Nb on Zr's site next to Sr on Zr's site in monoclinic ZrO2 [P21/c] (charge 0, spin 1/2, about C1 symmetry, nucleus: Sr with 7 O at 2.34 to 2.47 Å, part of the defect, 2.38 Å from the atom with the most spin) was studied in r²SCAN on HSE06 geometries (remark: this charge is never the stable one; the isotropic part lacks core polarization), where its strontium-87 Fermi-contact hyperfine coupling equals -21.2 MHz and its ⁸⁷Sr anisotropic hyperfine coupling b (A∥ = a + 2b) equals -5.30 MHz.
Within DD-PBE0 on HSE06 geometries, La on Zr's site next to Sr on Hf's site in HfZrO4 [Pc] (polar orthorhombic phase, Hf and Zr in alternate (001) planes, charge 0, spin 1/2, about C1 symmetry, nucleus: Sr with 8 O at 2.31 to 3.11 Å, part of the defect, 5.73 Å from the atom with the most spin) (remark: the defect's images may have set the spin's place; the isotropic part lacks core polarization) is found to have a strontium-87 Fermi-contact hyperfine coupling of 0.03 MHz and a ⁸⁷Sr anisotropic hyperfine coupling b (A∥ = a + 2b) of -0.03 MHz.